{"formula": "Ag₃Cu", "sg": "P4/nmm, #129", "xc": "r²SCAN", "elastic constant (C11) [GPa]": 153, "elastic constant (C12) [GPa]": 82.0, "elastic constant (C13) [GPa]": 105, "elastic constant (C33) [GPa]": 127, "elastic constant (C44) [GPa]": 50.0, "elastic constant (C66) [GPa]": 28.1}
{"formula": "RbRhSe2", "sg": "R-3m", "xc": "r²SCAN", "elastic constant (C11) [GPa]": 123, "elastic constant (C12) [GPa]": 36.5, "elastic constant (C13) [GPa]": 35.5, "elastic constant (C33) [GPa]": 78.0, "elastic constant (C44) [GPa]": 30.9, "elastic constant (C14) [GPa]": 16.9}
{"formula": "AgO₂Y", "sg": "P6₃/mmc, #194", "xc": "r²SCAN", "elastic constant (C11) [GPa]": 179, "elastic constant (C12) [GPa]": 62.8, "elastic constant (C13) [GPa]": 78.7, "elastic constant (C33) [GPa]": 265, "elastic constant (C44) [GPa]": 9.2}
{"formula": "α-Na2PtO3", "sg": "C2/c", "xc": "r²SCAN", "elastic constant (C11) [GPa]": 223, "elastic constant (C12) [GPa]": 78.5, "elastic constant (C13) [GPa]": 64.0, "elastic constant (C22) [GPa]": 223, "elastic constant (C23) [GPa]": 64.0, "elastic constant (C33) [GPa]": 154}
{"formula": "AgCaLaSe₂Te", "sg": "Cmcm, #63", "xc": "r2SCAN+rVV10", "elastic constant (C11) [GPa]": 97.1, "elastic constant (C12) [GPa]": 26.6, "elastic constant (C13) [GPa]": 15.1, "elastic constant (C22) [GPa]": 58.4, "elastic constant (C23) [GPa]": 25.2, "elastic constant (C33) [GPa]": 70.0}
{"formula": "BiPd₇", "sg": "Fm3̄m, #225", "xc": "r²SCAN", "elastic constant (C11) [GPa]": 179, "elastic constant (C12) [GPa]": 156, "elastic constant (C44) [GPa]": 56.6}
{"formula": "CuMn2S4", "sg": "Fd-3m", "xc": "r²SCAN", "elastic constant (C11) [GPa]": 111, "elastic constant (C12) [GPa]": 76.1, "elastic constant (C44) [GPa]": 47.4}
{"formula": "C12H12CaN2O8", "sg": "P21/c", "xc": "r2SCAN+rVV10", "elastic constant (C46) [GPa]": 6.4}
{"formula": "P₄Pd₂Sr₃", "sg": "C2/m, #12", "xc": "r²SCAN", "elastic constant (C44) [GPa]": 40.7, "elastic constant (C55) [GPa]": 55.9, "elastic constant (C66) [GPa]": 38.8, "elastic constant (C15) [GPa]": -10.4, "elastic constant (C25) [GPa]": -8.1, "elastic constant (C35) [GPa]": -18.7}
{"formula": "Cu9O2(PO4)4(OH)2", "sg": "P-1", "xc": "r²SCAN", "elastic constant (C11) [GPa]": 247, "elastic constant (C12) [GPa]": 80.6, "elastic constant (C13) [GPa]": 80.5, "elastic constant (C22) [GPa]": 162, "elastic constant (C23) [GPa]": 70.3, "elastic constant (C33) [GPa]": 142}
{"formula": "O₇Rb₂SrTa₂", "sg": "I4/mmm, #139", "xc": "r²SCAN", "elastic constant (C11) [GPa]": 291, "elastic constant (C12) [GPa]": 57.4, "elastic constant (C13) [GPa]": 39.9, "elastic constant (C33) [GPa]": 113, "elastic constant (C44) [GPa]": 25.7, "elastic constant (C66) [GPa]": 83.6}
{"formula": "Ba₆S₂Se₃Te", "sg": "C2/m, #12", "xc": "r2SCAN+rVV10", "elastic constant (C44) [GPa]": 39.2, "elastic constant (C55) [GPa]": 19.6, "elastic constant (C66) [GPa]": 17.1, "elastic constant (C15) [GPa]": 10.2, "elastic constant (C25) [GPa]": -5.5, "elastic constant (C35) [GPa]": -4.8}
{"formula": "Al₄CaLaNi₂", "sg": "Amm2, #38", "xc": "r²SCAN", "elastic constant (C44) [GPa]": 28.6, "elastic constant (C55) [GPa]": 40.8, "elastic constant (C66) [GPa]": 78.3}
{"formula": "Ni₆Zn₂Zr₃", "sg": "Im3̄m, #229", "xc": "r²SCAN", "elastic constant (C11) [GPa]": 222, "elastic constant (C12) [GPa]": 118, "elastic constant (C44) [GPa]": 93.6}
{"formula": "GaLa₈Zn₂", "sg": "C2/m, #12", "xc": "r²SCAN", "elastic constant (C44) [GPa]": 23.2, "elastic constant (C55) [GPa]": 8.0, "elastic constant (C66) [GPa]": 18.2, "elastic constant (C15) [GPa]": -3.7, "elastic constant (C25) [GPa]": -3.1, "elastic constant (C35) [GPa]": 2.6}
{"formula": "B₄Co₅Sc₂", "sg": "Fmmm, #69", "xc": "r²SCAN", "elastic constant (C44) [GPa]": 122, "elastic constant (C55) [GPa]": 127, "elastic constant (C66) [GPa]": 121}
{"formula": "Cs₂Li₂O₄Si", "sg": "P1̄, #2", "xc": "r²SCAN", "elastic constant (C24) [GPa]": -3.3, "elastic constant (C25) [GPa]": -0.5, "elastic constant (C26) [GPa]": -3.8, "elastic constant (C34) [GPa]": 1.8, "elastic constant (C35) [GPa]": 7.3, "elastic constant (C36) [GPa]": -5.2}
{"formula": "MnNa₂O₈S₂", "sg": "C2/c, #15", "xc": "r2SCAN+U", "elastic constant (C44) [GPa]": 27.4, "elastic constant (C55) [GPa]": 24.2, "elastic constant (C66) [GPa]": 36.4, "elastic constant (C15) [GPa]": 12.5, "elastic constant (C25) [GPa]": 3.6, "elastic constant (C35) [GPa]": 10.5}
{"formula": "Ag₂NiO₆Te", "sg": "P1̄, #2", "xc": "r2SCAN+U", "elastic constant (C44) [GPa]": 54.2, "elastic constant (C55) [GPa]": 64.4, "elastic constant (C66) [GPa]": 27.5, "elastic constant (C14) [GPa]": 10.0, "elastic constant (C15) [GPa]": 6.5, "elastic constant (C16) [GPa]": 6.0}
{"formula": "B₂Nb₂Ru₅Y", "sg": "Cmmm, #65", "xc": "r²SCAN", "elastic constant (C11) [GPa]": 456, "elastic constant (C12) [GPa]": 157, "elastic constant (C13) [GPa]": 143, "elastic constant (C22) [GPa]": 414, "elastic constant (C23) [GPa]": 143, "elastic constant (C33) [GPa]": 443}
{"formula": "AgSn₃Y₃", "sg": "C2/m, #12", "xc": "r²SCAN", "elastic constant (C46) [GPa]": 0.4}
{"formula": "Fe₂Zr₅", "sg": "C2/c, #15", "xc": "r²SCAN", "elastic constant (C46) [GPa]": 1.7}
{"formula": "AgNb₄S₈", "sg": "R3m, #160", "xc": "r2SCAN+rVV10", "elastic constant (C11) [GPa]": 180, "elastic constant (C12) [GPa]": 53.7, "elastic constant (C13) [GPa]": 15.3, "elastic constant (C33) [GPa]": 66.7, "elastic constant (C44) [GPa]": 14.6, "elastic constant (C14) [GPa]": 3.4}
{"formula": "KEuPS4", "sg": "Pnma", "xc": "r2SCAN+rVV10", "elastic constant (C44) [GPa]": 6.8, "elastic constant (C55) [GPa]": 1.7, "elastic constant (C66) [GPa]": 14.5}